First-principles data

[rev-vdW-DF2] Cr₅V (Cmmm, no. 65), (010) surface, 12.0 Å slab (remark: doubtful: it includes the strain energy of another functional's geometry): γ_surf = 3.5 J/m2
[r2SCAN] Sc₂YO₄ (Cmcm, no. 63), V_O⁰ (next to 4 Sc), 42-atom cell, chemical potentials of the pure elements: energy of formation = 6.7 eV
[rVV10] NpOI (P4/nmm): magnetization M = 1.3 μB per atom
[GFN1-xTB (tight binding)] Al₂Ga₂PAs₃ (Pmm2, no. 25): Debye temperature from elastic constants = 322.4 K